{"formula": "platinum palladium silicide PtPd7Si4", "sg": "Pmm2", "xc": "PBE", "remark": "doubtful: it includes the strain energy of another functional's geometry", "heat of formation [eV atom⁻¹]": -0.52}
{"formula": "ordered Ta0.4Nb0.6P", "sg": "R-3m", "xc": "PET-MAD-S 1.6 (machine-learned potential)", "remark": "without LO-TO splitting", "highest Γ-point phonon frequency [1/cm]": 434}
{"formula": "Be2SbI", "sg": "P3m1", "xc": "PET-OMat-S+D3(BJ) (machine-learned potential)", "bulk modulus B [GPa]": 30}
{"formula": "GeSi8C3", "sg": "Cm", "case": "+2% uniaxial strain along [001], other dimensions held", "xc": "PBE", "density of states within about 0.4 eV of the Fermi energy [states/eV per atom]": 0.133}